Computed values

formula, functional, remark, zero-point correction to the translocation barrier relative to the initial adsorption site [eV]
one Br atom on free-standing graphene with a four-atom hole (one C and its three neighbours), r²SCAN+rVV10, bonds of the sheet break open, 0.02
one Cl atom on free-standing graphene with a divacancy whose 4 rim atoms are replaced by N, r²SCAN+rVV10, a lower site may be missing; the atom probably desorbs more easily than it passes, 0.02